Computed values

When a F interstitial complexed with a vanadium dopant on a Si site in 4H-silicon carbide (4H polytype, charge +1, spin 1/2, on the quasi-cubic site of Si, about C1 symmetry, nucleus: Si with 4 C at 1.82 to 1.97 Å and 1 V at 2.57 Å, 2.57 Å from the atom with the most spin) is calculated with HSE06 (remark: the isotropic part lacks core polarization), the ²⁹Si HFC Axx (principal value of smallest magnitude) is -16.5 MHz, the ²⁹Si principal hyperfine coupling constant (intermediate in magnitude) is -17.0 MHz and the largest-magnitude principal value of the ²⁹Si hyperfine tensor is -18.3 MHz.